Simulation summary

r2SCAN+rVV10 run on bare Ru(0001), reaction SiMe3(NHSiMe3) → hmds* + H* (by N-H scission; SiMe3(NHSiMe3) = hexamethyldisilazane), 1.01 nm² cell finished: dTS(N–H) of the bond cleaved in the reaction = 1.49 Å, lower bound on ν_imag of the transition state = 1151 cm⁻¹
r2SCAN+rVV10 run on β-Si3N4(0001) (NH2: 6.0/nm², NH: 6.0/nm²), reaction N-SiH2I* + N → N-SiHI* + NH (hydrogen abstraction by a radical; following N-H* + SiH2I2 → N-SiH2I* + HI; the grafted Si is bonded to one NH of the surface), simulation box cross-sectional area: 1.50 nm2 finished: TS bond length of the new N-H bond = 1.34 Å, TS bond length of the scissile Si-H bond = 1.71 Å, transition-state ν_imag (lower bound) = 1235 cm⁻¹